HSE06 gives W on Ga's site in zinc-blende GaAs in F-43m (charge +1, spin 1, about Td symmetry, nucleus: As with 4 Ga at 2.45 to 2.46 Å, 6.18 Å from the atom with the most spin, mean of 12 alike) (remark: the isotropic part lacks core polarization; in a test radical the isotropic part was over 25% off the all-electron value) an isotropic hyperfine coupling to arsenic-75 of 2.61 MHz and a b(⁷⁵As) (anisotropic hf term, A∥ = a + 2b) of 0.22 MHz.